Computed values

Ru (0001), bare, reaction HfCl4 → HfCl3* + Cl* at a full inhibitor layer of isopropanol (bound by iPrOH → C3H7O* + ½ H2; 3.8 per nm²), less one molecule per cell,, 1.57 nm² cell, gas at 10 Pa by transition-state theory on rev-vdW-DF2//r2SCAN+rVV10 (remark: not checked against measurements; a higher saddle may lie on the way; no saddle was found; the inhibitors move aside, over an unknown barrier; the product can fall back, so it assumes a further step that takes 1 s; the products lie above the transition state; with estimated vibrations) => log₁₀ of the net reaction rate per surface site (s⁻¹) at 150 °C, side reactions ignored -13.5, log₁₀ of the net reaction rate per surface site (s⁻¹) at 250 °C, side reactions ignored -10.9, log₁₀ of the net reaction rate per surface site (s⁻¹) at 350 °C, side reactions ignored -9.2
Cu (111), bare, reaction Ru(EtCp)2 → Ru(EtCp)* + EtCp* (Ru(EtCp)2 = bis(ethylcyclopentadienyl)ruthenium) at a full inhibitor layer of butanethiol (bound by BuSH → C4H9S* + ½ H2; 6.1 per nm²), 1.48 nm² cell, gas at 10 Pa by transition-state theory on r2SCAN+rVV10 (remark: not checked against measurements; a surface atom is drawn up, over an unknown barrier; from a constrained structure, not a true saddle; its electronic state is in doubt; the final products' energy is unknown; with estimated vibrations) => log₁₀ of the net reaction rate per surface site (s⁻¹) at 150 °C, side reactions ignored -53.7, log₁₀ of the net reaction rate per surface site (s⁻¹) at 250 °C, side reactions ignored -43.5, log₁₀ of the net reaction rate per surface site (s⁻¹) at 350 °C, side reactions ignored -36.6
Mo (110), bare, reaction MoCl5 → MoCl4* + Cl* at a full inhibitor layer of acetic acid (bound by AcOH → C2H3O* + O* + ½ H2; 3.9 per nm²), 1.54 nm² cell, gas at 10 Pa by transition-state theory on optB88-vdW//r2SCAN+rVV10 (remark: not checked against measurements; from a constrained structure, not a true saddle; with estimated vibrations) => log₁₀ of the net reaction rate per surface site (s⁻¹) at 250 °C, side reactions ignored 4.1, log₁₀ of the net reaction rate per surface site (s⁻¹) at 400 °C, side reactions ignored 4.1, log₁₀ of the net reaction rate per surface site (s⁻¹) at 550 °C, side reactions ignored 2.6
amorphous HfO2 with 6.7 OH per nm², reaction O-H* + HfCp2Me2 → O-Hf(C5H5)2Me* + CH4 (HfCp2Me2 = bis(cyclopentadienyl)dimethylhafnium) at a full inhibitor layer of (dimethylamino)trimethylsilane (bound by SiMe3(NMe2) + H* → SiC3H9* + C2H7N; 2.5 per nm²), less one molecule per cell,, 1.19 nm² cell, gas at 10 Pa by transition-state theory on r2SCAN+rVV10 (remark: not checked against measurements; one patch of a glass that a learned potential made; with estimated vibrations) => log₁₀ of the net reaction rate per surface site (s⁻¹) at 150 °C, side reactions ignored -4.9, log₁₀ of the net reaction rate per surface site (s⁻¹) at 250 °C, side reactions ignored -4.5, log₁₀ of the net reaction rate per surface site (s⁻¹) at 350 °C, side reactions ignored -4.2
(3 NH2 + 1 NH3) per 4 top Al atoms on AlN(0001), reaction N-H* + Ru(PhEt)(Et-chd) → N-Ru(PhEt)(Et-chd·H)* (Ru(PhEt)(Et-chd) = (1-ethyl-1,4-cyclohexadiene)(ethylbenzene)ruthenium), 1.00 nm² cell, gas at 10 Pa by transition-state theory on r2SCAN+rVV10 (remark: this method missed its lab check on sticking probabilities; a lower path may exist; crowded by its periodic images; includes a surface proton's move; the polar slab has an unscreened field; the product can fall back, so it assumes a further step that takes 1 s; with estimated vibrations) => log₁₀ of the net reaction rate per surface site (s⁻¹) at 150 °C, side reactions ignored -37.3, log₁₀ of the net reaction rate per surface site (s⁻¹) at 250 °C, side reactions ignored -33.4, log₁₀ of the net reaction rate per surface site (s⁻¹) at 350 °C, side reactions ignored -30.8, log₁₀ of the net reaction rate per surface site (s⁻¹) at 450 °C, side reactions ignored -28.8
pristine (100) surface of TiN, reaction Ru(tmm)(CO)3 → Ru(tmm)(CO)2* + CO* (Ru(tmm)(CO)3 = tricarbonyl(trimethylenemethane)ruthenium) at a full inhibitor layer of thiophene (bound by thiophene → C4H3S* + ½ H2; 3.9 per nm²), less one molecule per cell,, 1.78 nm² cell, gas at 10 Pa by transition-state theory on r2SCAN+rVV10 (remark: not checked against measurements; no saddle was found; the product can fall back, so it assumes a further step that takes 1 s; the products lie above the transition state; with estimated vibrations) => log₁₀ of the net reaction rate per surface site (s⁻¹) at 150 °C, side reactions ignored -13.9, log₁₀ of the net reaction rate per surface site (s⁻¹) at 250 °C, side reactions ignored -12.8, log₁₀ of the net reaction rate per surface site (s⁻¹) at 350 °C, side reactions ignored -12.9
amorphous SiO2 surface with an OH density of 4.1 nm⁻², reaction [C2H3O2]* + Ta(NMe2)5 → NMe2* + [C2H3O2]Ta(NMe2)4 (Ta(NMe2)5 = pentakis(dimethylamido)tantalum) at a full inhibitor layer of acetic acid (bound by AcOH + OH* → C2H3O2* + H2O; 3.4 per nm²), 1.45 nm² cell, gas at 10 Pa by transition-state theory on optB88-vdW//r2SCAN+rVV10 (remark: not checked against measurements; from a constrained structure, not a true saddle; one patch of a glass that a learned potential made; the slab has a lower form; with estimated vibrations) => log₁₀ of the net reaction rate per surface site (s⁻¹) at 150 °C, side reactions ignored -20.7, log₁₀ of the net reaction rate per surface site (s⁻¹) at 250 °C, side reactions ignored -17.7, log₁₀ of the net reaction rate per surface site (s⁻¹) at 350 °C, side reactions ignored -15.7
a-Si3N4 with an areal density of 4.3 per nm² for NH2 and 4.3 per nm² for NH, reaction [C5H9O2]* + HfCl4 → Cl* + [C5H9O2]HfCl3 at a full inhibitor layer of pivalic acid (bound by tBuCOOH + NH2* → C5H9O2* + NH3; 3.4 per nm²), less one molecule per cell,, 1.16 nm² cell, gas at 10 Pa by transition-state theory on ωB97M-V//r2SCAN+rVV10 (remark: not checked against measurements; an unconfirmed saddle; its edge-sharing tetrahedra may be unusually reactive; one patch of a glass that a learned potential made; the slab has a lower form; with estimated vibrations) => log₁₀ of the net reaction rate per surface site (s⁻¹) at 150 °C, side reactions ignored -10.5, log₁₀ of the net reaction rate per surface site (s⁻¹) at 250 °C, side reactions ignored -6.0, log₁₀ of the net reaction rate per surface site (s⁻¹) at 350 °C, side reactions ignored -3.9
amorphous TiO2 surface with an OH density of 4.1 nm⁻², reaction O-H* + HfCl4 → O-HfCl3* + HCl at a full inhibitor layer of trimethoxy(propyl)silane (bound by Si(nPr)(OMe)3 + H* → SiC5H13O2* + CH4O; 2.0 per nm²), less one molecule per cell,, 1.46 nm² cell, gas at 10 Pa by transition-state theory on r2SCAN+rVV10 (remark: not checked against measurements; an unconfirmed saddle; one patch of a glass that a learned potential made; with estimated vibrations) => log₁₀ of the net reaction rate per surface site (s⁻¹) at 150 °C, side reactions ignored 2.9, log₁₀ of the net reaction rate per surface site (s⁻¹) at 250 °C, side reactions ignored 4.1, log₁₀ of the net reaction rate per surface site (s⁻¹) at 350 °C, side reactions ignored 4.1
W (110), bare, reaction C5H14NSi* + H2O → SiMe3(NMe2) + OH* at a full inhibitor layer of (dimethylamino)trimethylsilane (bound by SiMe3(NMe2) → SiC5H14N* + ½ H2; 2.0 per nm²), 1.48 nm² cell, gas at 10 Pa by transition-state theory on rev-vdW-DF2//r2SCAN+rVV10 (remark: r2SCAN+rVV10 missed its lab check on layers' densities and losses; the loss may only thin the layer) => log₁₀ of the net reaction rate per surface site (s⁻¹) at 150 °C, side reactions ignored -2.6, log₁₀ of the net reaction rate per surface site (s⁻¹) at 250 °C, side reactions ignored -2.0, log₁₀ of the net reaction rate per surface site (s⁻¹) at 350 °C, side reactions ignored -1.5, log₁₀ of the net reaction rate per surface site (s⁻¹) at 450 °C, side reactions ignored -1.2
Si(100)-(2×1), with one H on each dimer atom, reaction Si-H* + HfCp2Me2 → Si-Hf(C5H5)2Me* + CH4 (HfCp2Me2 = bis(cyclopentadienyl)dimethylhafnium), 1.18 nm² cell, gas at 10 Pa by transition-state theory on rev-vdW-DF2//r2SCAN+rVV10 (remark: this method missed its lab check on sticking probabilities) => log₁₀ of the net reaction rate per surface site (s⁻¹) at 150 °C, side reactions ignored -7.8, log₁₀ of the net reaction rate per surface site (s⁻¹) at 250 °C, side reactions ignored -6.8, log₁₀ of the net reaction rate per surface site (s⁻¹) at 350 °C, side reactions ignored -6.0, log₁₀ of the net reaction rate per surface site (s⁻¹) at 450 °C, side reactions ignored -5.5
amorphous Al2O3 surface with an OH density of 7.2 nm⁻², reaction C5H7O2* + H2 → Hacac + H* at a full inhibitor layer of acetylacetone (enol) (bound by Hacac + OH* → C5H7O2* + H2O; 3.6 per nm²), 1.11 nm² cell, gas at 10 Pa by transition-state theory on optB88-vdW//r2SCAN+rVV10 (remark: r2SCAN+rVV10 missed its lab check on layers' densities and losses; one patch of a glass that a learned potential made; the loss may only thin the layer; the slab has a lower form) => log₁₀ of the net reaction rate per surface site (s⁻¹) at 150 °C, side reactions ignored -18.5, log₁₀ of the net reaction rate per surface site (s⁻¹) at 250 °C, side reactions ignored -14.5, log₁₀ of the net reaction rate per surface site (s⁻¹) at 350 °C, side reactions ignored -11.7, log₁₀ of the net reaction rate per surface site (s⁻¹) at 450 °C, side reactions ignored -9.8